Simulation summary

InP, vacancy–selenium defect pair (Va_{P}–Se_{P}), charge +1, spin 1/2, about C1 symmetry, nucleus: Se with 4 In at 2.67 to 3.10 Å, part of the defect, 6.17 Å from the atom with the most spin by HSE06 (remark: this charge is never the stable one; the isotropic part lacks core polarization; in a test radical the isotropic part was over 25% off the all-electron value) -> smallest-magnitude principal Se-77 HFCC 135 MHz, principal Se-77 HFCC of intermediate magnitude 137 MHz, selenium-77 hyperfine interaction tensor eigenvalue with the largest absolute value 150 MHz